Simulation summary

Compound, Space group, System, Method, Remark, Result
osmium monosilicide, "Pm3̄m, #221", "free-standing 1.15 nm diameter [100] nanowire, 24 atoms/cell, cell formula Os₁₂Si₁₂", r2SCAN, "magnetic here, unlike the bulk, perhaps spuriously; another spin state competes; another spin state is nearly tied, and may conduct very differently", maximum magnetic moment per atomic site 0.07 μ_B; algebraically smallest magnetic moment on any atom (largest moment defined as positive) -0.04 μ_B; net total of the atom-resolved magnetic moments (24-atom cell) 0.12 μ_B
(0001) face of 4H-SiC with each surface silicon capped by a single OH group, -, "band of the Si-O stretch of OH bonded to Hf and Si (2 modes per cell) at the reacting site after the step O-H* + HfCl4 → O-HfCl3* + HCl, 1.0 nm² per periodic cell", PBEsol, not checked against measurements; an idealized termination; the product may have lower forms, out-of-plane IR intensity per cell 22 km/mol
α-cristobalite SiO₂(101) with a single-silanol density of 4.9 nm⁻², -, "reaction Ge-O-H* + InMe3 → Ge-O-InMe2* + CH4 (next cycle's ligand exchange; following O-H* + GeCl4 → O-GeCl3* + HCl and then O-GeCl3* + H2O → O-GeCl2(OH)* + HCl and then O-GeCl2(OH)* + H2O → O-GeCl(OH)2* + HCl and then O-GeCl(OH)2* + H2O → O-Ge(OH)3* + HCl; the grafted Ge is bonded to one O of the surface), A_cell = 1.63 nm²", r2SCAN+rVV10, this method missed its lab check on barriers, E_act (adsorbed reactants → TS) 0.65 eV; transition-state energy relative to the separated reactants -0.26 eV; reverse activation energy relative to the adsorbed products 1.57 eV; effective barrier with desorption included (largest climb from any state to a later one along the reaction path) 0.65 eV
Mo(110) clean surface, -, "reaction CCTBA → CO* + C11H10Co2O5* (dissociative adsorption), in-plane supercell area 1.12 nm²", r2SCAN+rVV10, this method missed its lab check on barriers; a lower path may exist; the saddle may be that of another motion, barrier height referenced to the adsorbed state 0.54 eV; transition-state energy relative to the separated reactants -5.47 eV; reverse activation energy 0.29 eV
rhombohedral barium titanate, -, chromium interstitial, HSE06, -, Cr–O nearest-neighbour bond length for charge 0 1.95 angstrom
clean Co(0001) surface, -, "surface Co atom (bonded to 9 Co, and to O of the adsorbate; 0.1 Å above the adsorbate-free surface's top heavy atom; one of 2 alike) beside intact adsorbed tBuCOOH, coverage 1.19 × 10¹⁴ cm⁻²", r2SCAN ΔSCF on r2SCAN+rVV10 geometries, "its lab check passed, but had no case like this; its calibration, in a metal, may not carry over; about the mean of a spin-split line", "Co 2p3/2 core-level binding energy (CLBE, Fermi-level reference, aligned to one measured peak) 778.25 eV"
gas-phase ion-pair formation e⁻ + InMe(Me-amd) → InMe⁺ + Me-amd⁻ + e⁻, -, "Me-amd: N,N'-dimethylacetamidinato", CCSD(T)//ωB97X-D3(BJ), not checked against measurements, thermochemical onset at 0 K 7.65 eV
near-interface H_i at the GaAs(001)/pseudomorphic In₀.₅Ga₀.₅P interface, -, "4.2 Å deep in GaAs (interface 1), coordination 1 As + 1 Ga in charge state +1, 1 Ga in charge state -1", HSE06, one site in one model; shallow levels aren't counted, equilibrium charge state with EF = E_VBM of GaAs 1 e; equilibrium charge state with EF at the conduction band edge of GaAs -1 e
Ge₄SeS₃, "P1̄, #2", "tantalum incorporated on the germanium sublattice, chemically ordered alloy, 2i site, 3 S neighbors, mean bond length 2.44 Å", r2SCAN+rVV10 with HSE06 band edges, a charge may not be stable, highest stable charge q 3 e; minimum stable charge q_min -2 e
nitrogen on the oxygen site near the interface of a-HfO₂ on a-InGaZn₄O₇, -, "z = 2.8 Å into a-HfO₂ (z = 0 at interface 2), bonding neighbors: 3 Hf, 1 Zn", HSE06, one site in one model; shallow levels aren't counted; includes a wider rearrangement of the stack; a more oxidized form may be more stable, equilibrium charge state for EF = E_VBM of a-InGaZn₄O₇ 5 e; stable charge q with the Fermi energy at the amorphous InGaZn₄O₇ conduction-band edge -1 e
amorphous In-Zn oxide (In:Zn = 2:1), -, "O atom (bonded to 4 In; 3.11 Å from the defect) at an O vacancy (charge +2; the missing O was bonded to 3 In; nearest metals In at 2.3 Å, In at 2.7 Å, In at 2.8 Å, Zn at 2.9 Å and Zn at 3.0 Å)", LAK on r2SCAN geometries, such values missed their lab check; a learned potential made the glass; includes a lasting rearrangement of the glass, electric quadrupole coupling constant C_Q of the O-17 nucleus -2.48 MHz
clean Ir(111) surface, -, "band of the O-H stretch of weakly hydrogen-bonded OH bonded to two Ir (one mode per cell) at the reacting site after the step H2O → OH* + H* (H2O dissociates at a bond to H), 1.0 nm² per periodic cell", rev-vdW-DF2, such values missed their lab check in r2SCAN+rVV10; the product may have lower forms, harmonic frequency 3461 cm⁻¹
bare Pd(111), -, "Cl atom (in Cl4W; bonded to W) of the adsorbed product of the step WCl5 → WCl4* + Cl*, coverage 0.95 per nm²", PBEsol ΔSCF on r2SCAN+rVV10 geometries, not checked against measurements; the product may have lower forms, "Cl 2p3/2 BE shift (after adding the work function of the surface without adsorbates, reference: Cl attached to H in HCl vapor) -3.84 eV"
Ga vacancy near the interface of SiO₂ on the polar faces of GaN, -, "in GaN, 3.3 Å from interface 1 (GaN (0001), Ga face, against SiO₂), 4 N neighbours", HSE06, one site in one model; the defect moves or rebonds away from this site; this method missed its lab check, "A_iso(14N) of the atom with the highest spin population, q = +4 31.8 MHz"
GaAs(110) + 1.5 F/nm² (adsorbed on the bare surface), -, 1.35 nm² slab cell, HSE06//r2SCAN+rVV10, "a rebuilt layer, which a real surface needn't reach; r2SCAN+rVV10 missed its lab check on level shifts", "E_vac(modified) − E_vac(unmodified), each relative to the potential deep in the slab 0.29 eV"
amorphous SiO₂ layer between (0001)-oriented ruthenium electrodes with an additional 1.1 oxygen atoms per square nanometre, -, Ru atom (bonded to 11 Ru at 2.64 to 2.73 Å and 1 Al at 2.77 Å; bonded to the added Al; 2.0 Å into the electrode from the electrode's outer plane) at Al on Ru's site (in the electrode's outer plane) in a stack, r2SCAN, one small model of the interface, Bader charge on Ru in the ground state -0.16 e